Computed values

antipolar orthorhombic (Pbca) Hf0.5Zr0.5O2 with Sc on 12.5% of the cation sites and compensating vacancies on 3.12% of the O sites, clamped to the polar phase's (111) plane at 0% biaxial strain, in its own lowest orientation, one quasi-random Hf14Zr14Sc4O62 cell by LDA (remark: not checked against measurements) -> relative energy with respect to the ferroelectric Pca2_1 film -5.5 meV per formula unit
vacancy-compensated La-doped Pca2₁ ZrO$_2$, La on 6.25% of cation sites and vacancies on 1.56% of O sites, epitaxially strained to the (001) plane of the polar phase at -1% biaxial strain, in its own lowest-energy orientation, single Zr$_{30}$La$_2$O$_{63}$ SQS by r2SCAN+rVV10 (remark: not checked against measurements) -> relative energy with respect to the ferroelectric Pca2_1 film 0.0 meV per formula unit
polar orthorhombic (Pca21) ZrO2 with Ba on 6.25% of the cation sites and compensating vacancies on 3.12% of the O sites, clamped to the polar phase's (111) plane at +2% biaxial strain, in its own lowest orientation, one quasi-random Zr30Ba2O62 cell by LDA (remark: not checked against measurements; the polar phase is strongly distorted; the best-oriented polar phase is strongly distorted) -> relative energy with respect to the ferroelectric Pca2_1 film 0.0 meV per formula unit
vacancy-compensated Gd-doped Hf$_{0.5}$Zr$_{0.5}$O$_2$ (monoclinic, P21/c) with 12.5% Gd on cation sites and 3.12% vacancies on O sites, epitaxially strained to the (111) plane of the polar phase at +2% biaxial strain, in its own lowest-energy orientation, single Hf$_{14}$Zr$_{14}$Gd$_4$O$_{62}$ SQS by r²SCAN (remark: not checked against measurements; the polar phase is strongly distorted) -> relative energy with respect to the ferroelectric Pca2_1 film 7.4 meV per formula unit
tetragonal (P42/nmc) HfO$_2$ with uncompensated O vacancies on 3.12% of the O sites, clamping: polar-phase (111) plane at +2% biaxial strain, orientation: lowest in energy for this phase, cell: Hf$_{32}$O$_{62}$ by HSE06 on r2SCAN+rVV10 geometries (remark: the same calculation in r2SCAN+rVV10 missed its lab check; the tetragonal cell is distorted, and is tetragonal only on average) -> relative energy with respect to the ferroelectric Pca2_1 film 52.5 meV per formula unit
vacancy-compensated La-doped HfO$_2$ (monoclinic, P21/c) with 6.25% La on cation sites and 1.56% vacancies on O sites, epitaxially strained to the (001) plane of the polar phase at -1% biaxial strain, in its own lowest-energy orientation, single Hf$_{30}$La$_2$O$_{63}$ SQS by GGA-PBEsol (remark: not checked against measurements) -> relative energy with respect to the ferroelectric Pca2_1 film -23.9 meV per formula unit
vacancy-compensated Ba-doped Hf$_{0.5}$Zr$_{0.5}$O$_2$ (monoclinic, P21/c) with 3.12% Ba on cation sites and 1.56% vacancies on O sites, epitaxially strained to the (001) plane of the polar phase at +1% biaxial strain, in its own lowest-energy orientation, single Zr$_{16}$Hf$_{15}$BaO$_{63}$ SQS by GGA-PBEsol (remark: not checked against measurements) -> relative energy with respect to the ferroelectric Pca2_1 film -38.4 meV per formula unit
vacancy-compensated Nd-doped Pca2₁ ZrO$_2$, Nd on 6.25% of cation sites and vacancies on 1.56% of O sites, epitaxially strained to the (001) plane of the polar phase at +2% biaxial strain, in its own lowest-energy orientation, single Zr$_{30}$Nd$_2$O$_{63}$ SQS by GGA-PBEsol (remark: not checked against measurements) -> relative energy with respect to the ferroelectric Pca2_1 film -12.8 meV per formula unit
vacancy-compensated Sc-doped Pca2₁ HfO$_2$, Sc on 6.25% of cation sites and vacancies on 1.56% of O sites, epitaxially strained to the (111) plane of the polar phase at -3% biaxial strain, in its own lowest-energy orientation, single Hf$_{30}$Sc$_2$O$_{63}$ SQS by HSE06 on r2SCAN+rVV10 geometries (remark: not checked against measurements) -> relative energy with respect to the ferroelectric Pca2_1 film -1.7 meV per formula unit
vacancy-compensated Mg-doped ZrO$_2$ (monoclinic, P21/c) with 6.25% Mg on cation sites and 3.12% vacancies on O sites, epitaxially strained to the (001) plane of the polar phase at +2% biaxial strain, in its own lowest-energy orientation, single Zr$_{30}$Mg$_2$O$_{62}$ SQS by GGA-PBEsol (remark: not checked against measurements) -> relative energy with respect to the ferroelectric Pca2_1 film -83.5 meV per formula unit
tetragonal (P42/nmc) HfO2 with Gd on 6.25% of the cation sites and compensating vacancies on 1.56% of the O sites, clamped to the polar phase's (111) plane at -3% biaxial strain, in its own lowest orientation, one quasi-random Hf30Gd2O63 cell by r²SCAN (remark: the same calculation in r2SCAN+rVV10 missed its lab check; the tetragonal cell is distorted, and is tetragonal only on average) -> relative energy with respect to the ferroelectric Pca2_1 film -29.2 meV per formula unit
La-Nb co-doped m-ZrO$_2$ (P21/c), 6.25 cat% La and 6.25 cat% Nb, epitaxially strained to the (001) plane of the polar phase at +2% biaxial strain, in its own lowest-energy orientation, single Zr$_{28}$La$_2$Nb$_2$O$_{64}$ SQS by r²SCAN (remark: not checked against measurements) -> relative energy with respect to the ferroelectric Pca2_1 film -59.5 meV per formula unit
polar orthorhombic (Pca21) HfO2 with Al on 6.25% of the cation sites and Ta on 6.25% of the cation sites, clamped to the polar phase's (001) plane at -2% biaxial strain, in its own lowest orientation, one quasi-random Hf28Al2Ta2O64 cell by r²SCAN (remark: not checked against measurements) -> relative energy with respect to the ferroelectric Pca2_1 film -10.2 meV per formula unit
polar orthorhombic (Pca21) HfO2 with Sr on 6.25% of the cation sites and compensating vacancies on 3.12% of the O sites, clamped to the polar phase's (001) plane at +2% biaxial strain, in its own lowest orientation, one quasi-random Hf30Sr2O62 cell by r2SCAN+rVV10 (remark: not checked against measurements) -> relative energy with respect to the ferroelectric Pca2_1 film -19.1 meV per formula unit
antipolar orthorhombic (Pbca) Hf0.5Zr0.5O2 with Al on 6.25% of the cation sites and compensating vacancies on 1.56% of the O sites, clamped to the polar phase's (001) plane at +1% biaxial strain, in its own lowest orientation, one quasi-random Hf15Zr15Al2O63 cell by GGA-PBEsol (remark: not checked against measurements) -> relative energy with respect to the ferroelectric Pca2_1 film -0.7 meV per formula unit
tetragonal (P42/nmc) Hf0.5Zr0.5O2 with Ba on 6.25% of the cation sites and compensating vacancies on 3.12% of the O sites, clamped to the polar phase's (111) plane at -2% biaxial strain, in its own lowest orientation, one quasi-random Hf15Zr15Ba2O62 cell by HSE06 on r2SCAN+rVV10 geometries (remark: the same calculation in r2SCAN+rVV10 missed its lab check; the tetragonal cell is distorted, and is tetragonal only on average) -> relative energy with respect to the ferroelectric Pca2_1 film -36.1 meV per formula unit